Within HSE06 on r2SCAN geometries, 3C-SiC:Mn (F-43m, [Mn] = 1.5×10²¹ cm⁻³, 3.12% of C sites) (periodic array of neutral dopants, at the undoped r2SCAN lattice, site symmetry m, no spin-orbit coupling) (remark: not checked against measurements; another form is close in energy, and other methods may prefer it) is found to have a calculated average energy above E$_{V}$ of the second-lowest minority-spin defect band in the gap of 0.65 eV, a calculated bottom of the second-lowest minority-spin impurity band in the gap above the valence band edge of 0.54 eV, a calculated upper edge of the second-lowest minority-channel impurity band within the gap, above the valence-band edge of 0.74 eV, a filled fraction of the second-lowest in-gap impurity band (minority spin) of 100 %, a percentage of the second-lowest minority-spin in-gap impurity band on Mn of 50 % and a share of the second-lowest minority-spin intragap impurity band carried by the host atoms adjacent to the Mn dopant of 16 %.
Mg-doped 4H-SiC (P6₃mc, 1.3×10²¹ cm⁻³, 2.78% of Si sites substituted) (neutral impurity under periodic boundary conditions, cubic-like (k) site surrounded by 4 C, site-symmetry group 3m, cell held at the undoped r2SCAN lattice, without spin-orbit coupling) was studied in TASK on r2SCAN geometries (remark: not checked against measurements; another form is close in energy, and other methods may prefer it; the valence band edge is ill-defined), where its calculated average energy above E$_{V}$ of the second-lowest minority-spin defect band in the gap equals 0.62 eV, its calculated bottom of the second-lowest minority-spin impurity band in the gap above the valence band edge equals 0.44 eV, its calculated upper edge of the second-lowest minority-channel impurity band within the gap, above the valence-band edge equals 0.72 eV, its filled fraction of the second-lowest in-gap impurity band (minority spin) equals 0.0 %, its percentage of the second-lowest minority-spin in-gap impurity band on Mg equals 5 % and its share of the second-lowest minority-spin intragap impurity band carried by the host atoms adjacent to the Mg dopant equals 46 %.
3C-SiC (F-43m) with Mg on 6.25% of the Si sites (3.0×10²¹ cm⁻³) (periodic array of neutral dopants, at the undoped r2SCAN lattice, no spin-orbit coupling) was studied in r2SCAN (remark: not checked against measurements; its carriers are neither clearly free nor bound; the valence band edge is ill-defined), where its calculated average energy above E$_{V}$ of the second-lowest minority-spin defect band in the gap equals 0.48 eV, its calculated bottom of the second-lowest minority-spin impurity band in the gap above the valence band edge equals 0.32 eV, its calculated upper edge of the second-lowest minority-channel impurity band within the gap, above the valence-band edge equals 0.70 eV, its filled fraction of the second-lowest in-gap impurity band (minority spin) equals 5 %, its percentage of the second-lowest minority-spin in-gap impurity band on Mg equals 5 % and its share of the second-lowest minority-spin intragap impurity band carried by the host atoms adjacent to the Mg dopant equals 46 %.
Within HSE06 on r2SCAN geometries, 3C-SiC (F-43m) containing 1.5×10²¹ cm⁻³ of substitutional Zn_Si (3.12% of the Si sublattice) (periodically repeated neutral dopants, lattice constants fixed at the undoped r2SCAN values, no SOC) (remark: not checked against measurements; its carriers are neither clearly free nor bound; the valence band edge is ill-defined) is found to have a calculated average energy above E$_{V}$ of the second-lowest minority-spin defect band in the gap of 0.87 eV, a calculated bottom of the second-lowest minority-spin impurity band in the gap above the valence band edge of 0.72 eV, a calculated upper edge of the second-lowest minority-channel impurity band within the gap, above the valence-band edge of 0.94 eV, a filled fraction of the second-lowest in-gap impurity band (minority spin) of 0.0 %, a percentage of the second-lowest minority-spin in-gap impurity band on Zn of 16 % and a share of the second-lowest minority-spin intragap impurity band carried by the host atoms adjacent to the Zn dopant of 40 %.
4H-SiC (P63mc) with Cd on 6.25% of the Si sites (3.0×10²¹ cm⁻³) (periodic array of neutral dopants, site beside 4 C (hexagonal), at the undoped r2SCAN lattice, site symmetry 3m, no spin-orbit coupling) was studied in LAK on r2SCAN geometries (remark: not checked against measurements; another form is close in energy, and other methods may prefer it; the valence band edge is ill-defined), where its calculated average energy above E$_{V}$ of the second-lowest minority-spin defect band in the gap equals 0.93 eV, its calculated bottom of the second-lowest minority-spin impurity band in the gap above the valence band edge equals 0.39 eV, its calculated upper edge of the second-lowest minority-channel impurity band within the gap, above the valence-band edge equals 1.27 eV, its filled fraction of the second-lowest in-gap impurity band (minority spin) equals 5 %, its percentage of the second-lowest minority-spin in-gap impurity band on Cd equals 22 % and its share of the second-lowest minority-spin intragap impurity band carried by the host atoms adjacent to the Cd dopant equals 58 %.